Calculations on InGaTeS (space group #160) with MACE-MPA-0+D3(BJ) (machine-learned potential) (remark: doubtful: the cell and its end members may not have kept one structure) yield a ΔE_mix vs. R3m InGaS₂ and R3m InGaTe₂ of 68.25 meV atom⁻¹.